## Ge/Zn0.125Mg0.875S on GaAs(110)
HSE06 + SOC results
remark: this method failed a lab check: barrier for electrons
conduction-band offset (Zn$_{0.125}$Mg$_{0.875}$S minus Ge): 0.437 eV

## Cu$_{2}$CdSiSe$_{4}$(010) (Pmn2$_{1}$)/SrAgP(10$\bar{1}$0) (P6$_{3}$/mmc) junction
r2SCAN+rVV10 with HSE06 band edges results
valence-band offset (Cu$_{2}$CdSiSe$_{4}$ minus SrAgP): -1.48 eV
conduction-band offset (Cu$_{2}$CdSiSe$_{4}$ minus SrAgP): -0.853 eV

## niobium(110) (Im$\bar{3}$m) deposited on aluminum nitride (11$\bar{2}$0) (P6$_{3}$mc), fit 2
r2SCAN+rVV10 results
minimum interfacial distance: 2.25 Å
interface dipole potential: 1.10 eV

## 2D heterostructure bismuth telluroiodide/gallium(II) sulfide
HSE06 with r2SCAN's spin-orbit shift results
calculated band gap of GaS: 3.30 eV
calculated band gap of BiTeI: 1.17 eV

## amorphous SiO$_{2}$/HfO$_{2}$ gate stack with 75% Th–25% Li oxide dipole layer
r²SCAN results
remark: a learned potential made the glass
ΔV$_{T}$: -0.634 V
thickness increment Δt: 2.61 Å
E$_{form}$ per cation w.r.t. crystalline oxide: 0.253 eV

## NiTi2Te4 (C2/m), (001) surface
r²SCAN results
surface energy γ: 0.21 J/m^2

## nickel fluoride (101) (P4$_{2}$/mnm)/MgB$_{9}$N(0001) (R$\bar{3}$m) junction
r2SCAN+rVV10 with HSE06 band edges results
valence-band offset (NiF$_{2}$ minus MgB$_{9}$N): -2.10 eV
conduction-band offset (NiF$_{2}$ minus MgB$_{9}$N): 1.53 eV

## NaSbO3/PbZr0.25Ge0.75O3 on CaZr0.5Ge0.5O3(001)
a dielectric-dependent hybrid + SOC results
valence-band offset (NaSbO$_{3}$ minus PbZr$_{0.25}$Ge$_{0.75}$O$_{3}$): -1.64 eV
calculated band gap of NaSbO$_{3}$: 3.59 eV
calculated band gap of PbZr$_{0.25}$Ge$_{0.75}$O$_{3}$: 3.28 eV

## carbon(110) (Fd$\bar{3}$m)/bismuth oxyselenide (112) (I4/mmm) junction
r2SCAN+rVV10 with HSE06 band edges results
valence-band offset (C minus Bi$_{2}$O$_{2}$Se): -0.839 eV
conduction-band offset (C minus Bi$_{2}$O$_{2}$Se): 3.52 eV

## BaSb–a-SiO$_{2}$ interface
r²SCAN results
remark: a learned potential made the glass
metal gate effective work function: 2.88 eV
work function of the separated electrode: 2.23 eV
ideal work of separation with unrelaxed surfaces: 1.09 J/m^2

## tantalum disulfide (0001) (P6$_{3}$/mmc) deposited on cadmium oxide (100) (Fm$\bar{3}$m)
r2SCAN+rVV10 results
remark: this method failed a lab check: work of separation
interface separation energy: 0.600 J/m^2

## junction between In$_{x}$Ga$_{1-x}$N (x = 0.125) and In$_{x}$Ga$_{1-x}$N (x = 0.375), strained to In$_{0.25}$Ga$_{0.75}$N (0001)
HSE06 + SOC results
conduction-band offset (In$_{0.375}$Ga$_{0.625}$N minus In$_{0.125}$Ga$_{0.875}$N): -0.505 eV
calculated band gap of In$_{0.125}$Ga$_{0.875}$N: 2.59 eV
calculated band gap of In$_{0.375}$Ga$_{0.625}$N: 1.89 eV

## P42/mnm IrO2(100) on Pnma MoO3(100)
r2SCAN+rVV10 results
remark: this method failed a lab check: work of separation
interface separation energy: 1.49 J/m^2

## gold(111) on a lanthanum aluminate (10$\bar{1}$0) (rhombohedral perovskite type) substrate
r2SCAN+rVV10 with HSE06 band edges results
barrier height Φ$_{Bn}$: 2.43 eV

## gold(110) (Fm$\bar{3}$m) on top of gallium oxide (100) (C2/m), fit 2
r2SCAN+rVV10 with HSE06 band edges results
remark: this method failed a lab check: a barrier's change between two metals on one substrate
barrier height Φ$_{Bn}$: 0.669 eV
barrier height Φ$_{Bp}$: 3.50 eV
measured: Au on Ga2O3 (β): Schottky barrier for electrons 1.1 eV (n-type, e-beam evaporated contact, ideality factor 1.08, I-V)

## Hf$_{5}$Ti$_{2}$CuAl (Cmmm)
r²SCAN results
net magnetization: 0.00 μB/atom

## lithium fluoride (100) (Fm$\bar{3}$m) deposited on aluminum arsenide (110) (F$\bar{4}$3m), fit 2
r2SCAN+rVV10 results
interface separation energy: 0.366 J/m^2
minimum interfacial distance: 1.83 Å
interface dipole potential: -2.74 eV

## HoRh(110) (Pm$\bar{3}$m) deposited on zinc sulfide (110) (F$\bar{4}$3m)
r2SCAN+rVV10 results
minimum interfacial distance: 2.39 Å
interface dipole potential: -0.756 eV

## dysprosium(10$\bar{1}$1) (P6$_{3}$/mmc) deposited on calcium oxide (100) (Fm$\bar{3}$m)
r2SCAN+rVV10 results
minimum interfacial distance: 2.35 Å
interface dipole potential: 2.85 eV

## sodium bromide (110) (Fm$\bar{3}$m) deposited on barium metasilicate (001) (P2$_{1}$2$_{1}$2$_{1}$)
r2SCAN+rVV10 results
interface separation energy: 0.462 J/m^2
minimum interfacial distance: 2.22 Å
interface dipole potential: 1.05 eV

## junction between sodium antimonate and lead titanate, strained to CaZr$_{0.5}$Ge$_{0.5}$O$_{3}$ (001)
a dielectric-dependent hybrid + SOC results
valence-band offset (NaSbO$_{3}$ minus PbTiO$_{3}$): -2.17 eV
calculated band gap of NaSbO$_{3}$: 3.59 eV
calculated band gap of PbTiO$_{3}$: 2.32 eV

## Fm-3m Ir(110) on Pm-3m TiRe(110)
r2SCAN+rVV10 results
interface separation energy: 5.91 J/m^2
minimum interfacial distance: 2.48 Å
V$_{CPD}$: 0.374 eV

## Ta3W (Immm)
r²SCAN results
net magnetization: 0.00 μB/atom

## potassium fluoride (100) (Fm$\bar{3}$m) deposited on bismuth metasilicate (110) (Cmc2$_{1}$), fit 2
r2SCAN+rVV10 results
interface separation energy: 0.430 J/m^2
minimum interfacial distance: 2.25 Å
interface dipole potential: -0.665 eV